First-principles data

(001)-oriented Co2Si-type Ni₂Ge surface, 3.6 Å film by DFT (PBE) => surface energy 1.46 J/m2
HgZnSSe in R3m, (11-20) surface, 6.1 Å film by MACE-MPA-0 (machine-learned potential) => surface energy 0.25 J/m2
CoPdGe in P4/nmm, (100) surface, 3.6 Å film by DFT (r2SCAN) (remark: doubtful: it includes the strain energy of another functional's geometry) => surface energy 1.45 J/m2
(001)-oriented orthorhombic PtSi surface in Pnma, 9.0 Å film by optB88-vdW (remark: doubtful: it includes the strain energy of another functional's geometry) => surface energy 1.57 J/m2
(110)-oriented TiMoSi₄ surface in F222, 4.0 Å film by DFT (PBEsol) (remark: doubtful: it includes the strain energy of another functional's geometry) => surface energy 2.22 J/m2
(11-20)-oriented Cd₃S₂Se surface in P3m1, 8.5 Å film by PET-OMat-S (machine-learned potential) => surface energy 0.30 J/m2
Co2NiSi6 in I4/mmm, (100) surface, 3.8 Å film by DFT (PBEsol) => surface energy 1.81 J/m2
(110)-oriented Li₃Ag₂ surface in P4/mmm, 6.7 Å film by PBE+D4 (remark: doubtful: it includes the strain energy of another functional's geometry) => surface energy 0.82 J/m2
(11-20)-oriented MgGeN₂ surface in P3m1, 8.0 Å film by DFT (PBEsol) => surface energy 1.23 J/m2
(001)-oriented CuAl₅ surface in P2/m, 13.3 Å film by DFT (LDA) => surface energy 0.96 J/m2
(100)-oriented CdZnTe₂ surface in Pmn2₁, 4.5 Å film by DFT (r2SCAN) => surface energy 0.22 J/m2
(11-20)-oriented HfTiC₂ surface in R-3m, 4.7 Å film by DFT (LDA) => surface energy 4.08 J/m2
FeB-type LaSi in Pnma, (010) surface, 7.9 Å film by PET-MAD-S 1.6 (machine-learned potential) => surface energy 0.99 J/m2
(010)-oriented Ta₂WMo₃ surface in Amm2, 4.6 Å film by EAM (force field) => surface energy 2.19 J/m2
(11-20)-oriented Li₃InGa surface in R3m, 6.9 Å film by RPBE => surface energy 0.65 J/m2
(100)-oriented Y₃Au₂ surface in P4/mbm, 12.1 Å film by DFT (LDA) (remark: doubtful: it includes the strain energy of another functional's geometry) => surface energy 1.35 J/m2
(10-10)-oriented wurtzite MgTe surface, 15.8 Å film by DFT (LDA) => surface energy 0.39 J/m2
(10-10)-oriented cinnabar-type CdTe surface, 9.1 Å film by DFT (PBE) (remark: doubtful: it includes the strain energy of another functional's geometry) => surface energy 0.31 J/m2
Ta5NbC6 in C2/m, (010) surface, 4.8 Å film by DFT (PBE) => surface energy 3.44 J/m2
Mo3InSe3 in P63/m, (0001) surface, 11.2 Å film by RPBE (remark: doubtful: it includes the strain energy of another functional's geometry) => surface energy 0.75 J/m2
(11-20)-oriented YTaC₂ surface in R-3m, 4.9 Å film by PET-OMat-S (machine-learned potential) => surface energy 2.58 J/m2
Pb2MgSeTe2 in I4mm, (110) surface, 6.3 Å film by DFT (r2SCAN) => surface energy 0.16 J/m2
β-Ge3N4 in P63/m, (0001) surface, 7.8 Å film by DFT (PBEsol) (remark: doubtful: it includes the strain energy of another functional's geometry) => surface energy 2.12 J/m2
(110)-oriented AuCu₂Sn surface in Cmcm, 10.0 Å film by DFT (PBE) (remark: doubtful: it includes the strain energy of another functional's geometry) => surface energy 0.48 J/m2
(11-20)-oriented HfLiGa surface in P-6m2, 11.0 Å film by DFT (PBEsol) (remark: doubtful: it includes the strain energy of another functional's geometry) => surface energy 1.61 J/m2
(11-20)-oriented HfSiC₂ surface in R3m, 9.8 Å film by DFT (PBEsol) => surface energy 1.55 J/m2
(110)-oriented MnCo₃ surface in P4/mmm, 7.9 Å film by PET-OMat-S (machine-learned potential) => surface energy 2.24 J/m2
(110)-oriented rutile TiO₂ surface in P4₂/mnm, 9.6 Å film by MACE-MPA-0+D3(BJ) (machine-learned potential) => surface energy 0.98 J/m2; vs measured: TiO2 (rutile, P42/mnm): mean surface energy = 2.2 J/m² (calorimetry)
(110)-oriented TiTaRu₂ surface in P4/mmm, 8.7 Å film by rVV10 (remark: doubtful: it includes the strain energy of another functional's geometry) => surface energy 2.45 J/m2
(11-20)-oriented ZrNbCN surface in R3m, 8.0 Å film by SevenNet-0 (machine-learned potential) => surface energy 2.10 J/m2
(100)-oriented Ga₄AlP₅ surface in Imm2, 5.8 Å film by DFT (PBEsol) (remark: doubtful: it includes the strain energy of another functional's geometry) => surface energy 0.96 J/m2
(11-20)-oriented CdMgTe₂ surface in P3m1, 4.6 Å film by DFT (r2SCAN) (remark: doubtful: it includes the strain energy of another functional's geometry) => surface energy 0.27 J/m2